PBEsol predicts that Sr₂AuP in Fm3̄m has a bulk modulus B of 51 GPa.

PBEsol+D3(BJ)-ATM predicts that CaCdNH in P6₃mc has a bulk modulus B of 72 GPa.

PET-OMat-S (machine-learned potential) predicts that KLi₂As in R3m has a bulk modulus B of 19 GPa.

rVV10 predicts that TiSn2Se6 in C2/m has a bulk modulus B of 37 GPa.

rVV10 gives Zr₂S₃Se in Pm a bulk modulus B of 37 GPa.

HSE06 predicts that Mg3HgSe4 in Pm-3m has a bulk modulus B of 68 GPa.

MACE-MPA-0 (machine-learned potential) gives Ni₂ZrGe₂ in I4/mmm a bulk modulus B of 153 GPa.

MACE-MPA-0+D3(BJ) (machine-learned potential) gives VIn₃O₄Cl₄ in Fmm2 a bulk modulus B of 25 GPa.